Simulation summary

[LAK on r2SCAN geometries] amorphous Ga-Zn oxide (Ga:Zn = 5:1), Ga atom (bonded to 5 O; 3.47 Å from the defect) at an O vacancy with one H 2.0 Å away (charge -1; as H on metal; the missing O was bonded to 3 Ga; the metals nearest to the vacant site are Ga at 1.2 Å, Ga at 1.5 Å, Ga at 2.9 Å, Ga at 3.3 Å and Ga at 3.5 Å) (remark: such values missed their lab check; a learned potential made the glass; metals trap two of the electrons; includes a lasting rearrangement of the glass): C_Q (e²qQ/h) of ⁷¹Ga = 11.9 MHz
[r2SCAN] MoC (P-6m2), Ti migration by the vacancy mechanism, on Mo's site, paired with a vacancy of Mo: q_Bader(Ti) at the transition state = 1.68 e, magnetic moment of Ti at the transition state = 0 μ_B, relaxation volume at the saddle point = 0.8 Å3, d_min(Ti-C) at the TS = 2.17 angstrom, d_min(Ti-Mo) at the TS = 2.80 angstrom
[r2SCAN ΔSCF on r2SCAN+rVV10 geometries] amorphous Al2O3 with 7.2 F per nm², C atom (bonded to 3 H and C; one of 2 alike) of intact adsorbed iPrOH, coverage 0.90 per nm² (remark: not checked against measurements; one small patch, and a learned potential made the glass; the surface is metastable, as it has a lower form): C 1s CLS referenced to C bonded to 3 H and C in the free iPrOH molecule, mean of 2 such atoms = 0.87 eV, initial-state part of the C 1s shift (relative to C bonded to 3 H and C in gaseous iPrOH, a mean over 2 such atoms) = 1.67 eV, final-state (screening) part of the C 1s shift (relative to C bonded to 3 H and C in gaseous iPrOH, a mean over 2 such atoms) = -0.80 eV
[HSE06] monoclinic HfO2 (P21/c), Sn on Hf's site next to Ta on Hf's site, in its lowest form at each charge (remark: not checked against measurements): formation energy relative to the unstrained crystal at -1.5% hydrostatic volume strain, charge -1, Fermi energy at the valence band edge = 212 meV, formation energy relative to the unstrained crystal at +1.5% hydrostatic volume strain, charge -1, Fermi energy at the valence band edge = -200 meV, strain-induced shift in formation energy under -2% in-plane biaxial strain on (001), q = -1, EF = E_VBM = 122 meV, strain-induced shift in formation energy under +2% in-plane biaxial strain on (001), q = -1, EF = E_VBM = -307 meV, strain-induced shift in formation energy for charge state q = -1 with EF at the valence band maximum, uniaxial stress along [100], ε = -1% = 83 meV, strain-induced shift in formation energy for charge state q = -1 with EF at the valence band maximum, uniaxial stress along [100], ε = +1% = -88 meV
[r2SCAN+rVV10] (10-10) face of GaN with all outermost Ga singly NH2-terminated and all outermost N singly H-terminated, reaction NH2* + HCOOH → O2CH* + NH3 (surface group's replacement), slab area 0.99 nm² per cell: ΔE_ZPE for reactant adsorption before reaction = -0.01 eV, ΔZPE (separated reactants → separated products) = -0.05 eV
[r2SCAN] amorphous In-Ga-Zn oxide (In:Ga:Zn = 10:1:1), In atom (bonded to 6 O; 3.91 Å from the defect) at an O vacancy with one H 3.1 Å away (charge -1; as H on metal; the missing O was bonded to 4 In; the metals nearest to the vacant site are In at 1.7 Å, In at 1.9 Å, In at 2.2 Å, In at 3.1 Å and In at 3.7 Å) (remark: such values missed their lab check, which had only other elements; a learned potential made the glass; it may ionize in a larger cell; metals trap two of the electrons, and in HSE06 such forms are almost never as stable as charge +1): ¹¹⁵In nuclear quadrupole coupling constant (C_Q) = 173 MHz, quadrupole asymmetry parameter η = 0.70
[TASK] missing As atom with added F near the Al2O3-on-Ga-terminated-GaAs(001) interface, 1.7 Å beneath interface 1 in GaAs, upper cation-terminated (001) GaAs–Al2O3 interface (remark: one site in one model; includes a wider rearrangement of the stack; its depth differs with its charge; the same calculation in HSE06 missed its lab check): (+2/0) charge transition level above the VBM of GaAs = 0.09 eV, (0/-2) charge transition level above the VBM of GaAs = 0.93 eV
[transition-state theory on RPBE with r2SCAN+rVV10's prefactor] isolated Ir adatom on Nb(100) (remark: the same calculation in r2SCAN+rVV10 missed its lab check on barriers; the prefactor is assumed, and may be tenfold off): kex per path, adatom ↔ surface atom (T = 25 °C) = 8.1e-14 s⁻¹, kex per path, adatom ↔ surface atom (T = 100 °C) = 1.1e-08 s⁻¹, kex per path, adatom ↔ surface atom (T = 250 °C) = 0.0073 s⁻¹, kex per path, adatom ↔ surface atom (T = 400 °C) = 13 s⁻¹
[r2SCAN] amorphous InGaZnO_x (In/Ga/Zn molar ratio 2/1/3), O atom (bonded to 3 In and 1 Zn; 3.49 Å from the defect) at an O vacancy holding two H (charge +2; as one H on metal and a hydroxyl; the missing O was bonded to 4 In; nearest metals In at 2.2 Å, In at 2.2 Å, In at 2.5 Å, Zn at 3.0 Å and In at 3.1 Å) (remark: such values missed their lab check; a learned potential made the glass; includes a lasting rearrangement of the glass): ¹⁷O quadrupole coupling constant (C_Q) = 2.47 MHz, quadrupole asymmetry parameter η = 0.43
[r2SCAN+rVV10] single Se atom on free-standing nanoporous graphene (one hexagon of six C atoms removed, 6 pore-edge atoms substituted by O), at the top of the permeation barrier (remark: within the noise): 3rd highest harmonic frequency of the guest with the sheet frozen, imaginary given as negative = -39 cm-1
[rev-vdW-DF2] Si/WC(0001) (W-terminated, clean), single adatom (remark: the same calculation in r2SCAN+rVV10 missed its lab check on barriers): minimum activation energy for surface diffusion by hopping = 0.417 eV
[RPBE ΔSCF on r2SCAN+rVV10 geometries] Ir(111) slab with a p(2×2) array of O adatoms in threefold fcc positions (¼ monolayer), F atom (in F2S; bonded to S; one of 2 alike) of reacted SF4 (split into F2OS (with O from the slab, on Ir) and 2 × F (on Ir)), adsorbed at an areal density of 0.98/nm² (remark: not checked against measurements; other products may be lower): ΔEB(F 1s) + Φ(adsorbate-free surface), relative to the average over 4 F bonded to S in gaseous SF4 = -2.43 eV
[r2SCAN] amorphous InGaZnO_x (In/Ga/Zn molar ratio 1/4/1), O atom (bonded to 1 In, 1 Ga and 1 Zn; 3.01 Å from the defect) at interstitial H (charge -1; as H on metal; nearest metals Zn at 1.7 Å, In at 1.8 Å, Ga at 2.8 Å, Ga at 2.9 Å and Ga at 3.4 Å) (remark: not checked against measurements; a learned potential made the glass; usually not the lowest form at this charge; without the cell's charged background, about 0.2 eV higher per unit of positive charge; with the core hole its sign may differ): O 1s binding energy shift in the initial-state approximation, relative to the O mean in the pristine film = -0.28 eV, initial-state chemical shift of the O 1s XPS binding energy from the same atom's defect-free value = -0.06 eV
[r2SCAN] Rh at the [001] Σ13 (510) symmetric tilt grain boundary in bcc Mo, most compressed Mo substitutional site, solute coverage 1/0.76 nm⁻² (remark: this method missed its lab check): solute segregation energy, referenced to a substitutional site in bulk Mo (negative values favour segregation) = -0.48 eV
[transition-state theory on RPBE with r2SCAN+rVV10's prefactor] one adsorbed indium atom at a step with a triangular microfacet (B type) on the (0001) surface of zinc (remark: the same calculation in r2SCAN+rVV10 missed its lab check on barriers; only a scale, as the barrier is under 3 kT): k_hop,down per path (T = 400 °C) = 5.2e+10 s⁻¹
[r2SCAN+rVV10] pristine Ag(111) surface, reaction N2H4 → NHNH2* + H* (dissociative adsorption), periodic surface cell, 1.15 nm²: ΔE_ZPE of the intrinsic activation barrier (adsorbed state → TS) = -0.28 eV, ZPE(TS) − ZPE(separated reactants) = -0.24 eV, ΔE_ZPE of adsorption, prior to reaction = 0.05 eV, zero-point vibrational contribution to the energy of reaction, with the separated reactants as the zero of energy and the product as the final state = -0.18 eV
[LDA on r2SCAN+rVV10 geometries] polar orthorhombic ZrO2(001) thin film (space group Pca2_1) with nickel-terminated NiSi2(001) top and bottom electrodes shorted together, 8 cation layers thick, fluorite-type NiSi2 strained to match the film, abrupt interfaces, single domain, polarization relative to cubic fluorite (remark: the same calculation in HSE06 missed its lab check; the electrode is strained by up to 5.8%): electron barrier Φe at the interface with positive bound polarization charge = 2.44 eV, φBp at the interface where P points from the film into the electrode = 1.34 eV
[r2SCAN] a-InZnO (In:Zn = 2:1), O atom (bonded to 2 In and 2 Zn; to 2 In and 1 Zn without the defect; 2.96 Å from the defect) at two interstitial H from a split H2 (charge 0; as one H on metal and a hydroxyl; the metals nearest to either H are Zn at 1.6 Å, Zn at 1.7 Å, In at 2.6 Å, Zn at 2.6 Å and In at 2.6 Å) (remark: not checked against measurements; a learned potential made the glass; with the core hole its sign may differ): O 1s binding energy shift in the initial-state approximation, relative to the O mean in the pristine film = -0.41 eV, initial-state chemical shift of the O 1s XPS binding energy from the same atom's defect-free value = 0.00 eV
[r2SCAN+rVV10 in VASP] adsorbed HBr on clean anatase-TiO2(001), molecular adsorbate, areal density 0.78 nm⁻² (remark: not checked against measurements; the real surface's reconstruction is left out; the surface is metastable, as it has a lower form; at best metastable, as a reacted form is lower in r2SCAN+rVV10; a bond of the surface opens): adsorption energy (negative if bound) = -0.52 eV
[rev-vdW-DF2] pristine Rh(111), band of the Co-C stretch of C bonded to Co, O and three Rh (mixed with the skeletal bend at Rh bonded to C, O and 9 Rh; the lower in wavenumber of 2 such; one mode per cell) at the reacting site after the step CoCp(CO)2 → Co(C5H5)(CO)* + CO*, supercell cross-section 1.0 nm² (remark: the product may have lower forms): average length of the stretching bonds = 1.832 angstrom
[r2SCAN] baddeleyite (ZrO2), interstitial carbon, total magnetization (μB): 0 for q = +2, 1 for q = +1 (remark: one charge is never the lowest (negative U); such energies were too low in their lab check): vertical emission energy for radiative capture of an electron by the defect in charge state +2 = 0.21 eV, E_abs for electron photoemission to the conduction band from q = +1 (vertical) = 2.83 eV
[HSE06] HfSiO4 (I41/amd), complex of an aluminum substitutional on silicon and a boron substitutional on silicon, charge -1, spin 1/2, about Cs symmetry, nucleus: O with 1 Al at 1.73 Å and 2 Hf at 2.04 to 2.15 Å, 2.77 Å from the atom with the most spin, mean of 2 alike: oxygen-17 hyperfine interaction tensor eigenvalue closest to zero = 0.92 MHz, ¹⁷O A-tensor eigenvalue of intermediate magnitude = 1.08 MHz, oxygen-17 hyperfine interaction tensor eigenvalue farthest from zero = -9.27 MHz, core correction A1c to the ¹⁷O Fermi-contact hyperfine coupling = 2.61 MHz
[RPBE on r2SCAN geometries] bare In0.5Ga0.5As(110), recoil ejection of Ga from the surface, kick 50° from the outward normal at a random open azimuth to the Ga atom, which has 3 Ga-As bonds to the surface and lies 0.84 Å below the highest atom, 1.46 nm² cell at 0 K (remark: not checked against measurements): rigid dissociation energy for loss of neutral Ga (no atoms relaxed) = 4.95 eV
[HSE06 on r2SCAN geometries] amorphous InGaZnO_x (In/Ga/Zn molar ratio 3/2/1), Ga atom (bonded to 5 O; to 4 O without the defect; 3.98 Å from the defect) at an O vacancy holding one H (charge -1; as H on metal; the missing O was bonded to 2 In, 1 Ga and 1 Zn; nearest metals Zn at 1.8 Å, Ga at 2.0 Å, In at 2.2 Å, In at 2.6 Å and In at 3.3 Å) (remark: such values missed their lab check; a learned potential made the glass; it may ionize in a larger cell; metals trap two of the electrons, and in HSE06 such forms are almost never as stable as charge +1; includes a lasting rearrangement of the glass): C_Q (e²qQ/h) of ⁷¹Ga = 9.3 MHz
[rev-vdW-DF2] H* on Al-terminated θ-CuAl2(001) with 6.8 I* per nm², cell cross-section 1.46 nm^2 (remark: this method missed its lab check on clean surfaces; the surface itself rearranges): E_form (ref. H2(g)) = -0.09 eV, adsorption energy relative to that on the clean surface (positive = destabilized) = 0.01 eV
[ωB97M-V/C-PCM//B3LYP-D4] the aqueous oxidation of the Si-H bond of Si(SiH3)3-H (a cluster model of silicon) by peracetic acid, 3 further explicit waters, etchant at 1 mol/L, one-step oxidation (remark: this method missed its lab check): Gibbs free energy of activation from the separated reactants, Si–O and H–O forming, Si–H and O–O breaking, H transferred, T = 25 °C = 155.1 kJ mol⁻¹
[rev-vdW-DF2//r2SCAN+rVV10] amorphous Si2N2O with NH2, OH and NH surface densities of 1.7, 3.4 and 3.4 nm⁻², respectively, etch step (*NH)(*O)SiF2 + HCl(g) → (*NH)SiClF2 + *OH (HCl breaking the Si-O back bond; once the site has reacted with 1 HF), Si site (starting bonds F 1.58, F 1.60, O 1.62, N 1.68 Å) whose 1.62 Å bond is broken, cell area 1.18 nm² (remark: r2SCAN+rVV10 missed its lab check on barriers; a higher saddle may lie on the way; its edge-sharing tetrahedra may be unusually reactive; one patch of a glass that a learned potential made; one site of one small amorphous model; the saddle covers only a later part of the step; the surface is metastable, as it has a lower form): TS energy relative to isolated reactants = 0.91 eV
[CCSD(T)//ωB97X-D3(BJ)] gas-phase dissociative electron attachment e⁻ + Sn(iPr)(NMe2) → Sn(iPr)⁻ + NMe2 (remark: not checked against measurements): 0 K thermochemical threshold energy = 1.78 eV
[RPBE//rev-vdW-DF2] the reaction Mo((CH3)3CN)2(N(CH3)2)2* → Mo(CH3C(CH2)(CH3)N)((CH3)3CN)(N(CH3)2)2* + H* on Si-terminated tetragonal MoSi2(112) precovered with 2.4 N(CH3)2 per nm², 1.65 nm² cell (remark: the layer rearranges into a higher form than its reference, and a lower one may exist): TS energy vs. gas-phase reactant = 4.09 eV
[r2SCAN+rVV10] GaF3(01-12) carrying one additional GaF3 formula unit, added Ga atom (originally bonded to 6 F) carrying 1 Br (the surface has 1 F fewer), 2.01 nm^2 surface supercell: q_Bader(Ga) = 1.96 e, Δz(Ga), outward positive = 0.10 angstrom, shortest surface bond of the Ga atom = 1.92 angstrom, number of remaining Ga–surface bonds = 4
[HSE06 (relaxed in HSE06)] H at an interstitial site in amorphous In-Mg-Zn oxide (In:Mg:Zn = 3:1:2 at. ratio) (remark: a learned potential made the glass; probably too shallow; leaves out levels buried in the valence band): SD over sites of the filled KS level of H, q = -1 = 0.13 eV
[PBEsol ΔSCF on HSE06 geometries] a-HfO2 on a-In2O3, Hf atom (bonded to 6 O at 2.02 to 2.26 Å; 3.1 Å from the defect's centre; 3.6 Å into the amorphous HfO2 from the interface) at an O vacancy with added S (charge +6; 2.2 Å into the amorphous HfO2 from the interface) in a stack (remark: atoms' shifts narrowly missed their lab check; one small model of the interface; includes a wider rearrangement of the stack; the frozen core made Hf's shifts 21% too large in test molecules): Hf 4f CLS vs. the same atom with the defect absent = 0.99 eV, Hf 4f ΔBE, initial-state part (with defect minus without, same atom) = 1.06 eV, final-state relaxation contribution to the Hf 4f BE shift vs. the same atom with no defect = -0.07 eV